r2SCAN+rVV10 run on monoclinic AgCl4F (C2/c) finished: volume = 24.7 Å³/atom
r2SCAN+rVV10 run on rhombohedral PdSrCl6 (R-3m) finished: volume = 24.7 Å³/atom
r²SCAN run on orthorhombic LiNaNH (Pnma) finished: volume = 11.3 Å³/atom
r2SCAN+rVV10 run on tetragonal TiBaNa2Se4 (I-42m) finished: volume = 28.5 Å³/atom
r2SCAN+rVV10 run on KNaZnS2 (C2/c) finished: volume = 24.0 Å³/atom
r2SCAN+rVV10 run on monoclinic C22H14BrN3 (Cc) finished: volume = 10.4 Å³/atom
r²SCAN run on tetragonal CoY2LaSr (P4/mmm) finished: volume = 33.4 Å³/atom
r2SCAN+rVV10 run on tetragonal PbBa5P2 (I4/mcm) finished: volume = 38.2 Å³/atom
r²SCAN run on monoclinic Rh6RuV3 (P21/m) finished: volume = 13.5 Å³/atom
r2SCAN+U run on rhombohedral CrBi2TlO6 (R3) finished: volume = 13.8 Å³/atom
r²SCAN run on monoclinic Rh2Ti2SbAs (Pm) finished: volume = 17.9 Å³/atom
r²SCAN run on BaRuZnH6 (P312) finished: volume = 11.7 Å³/atom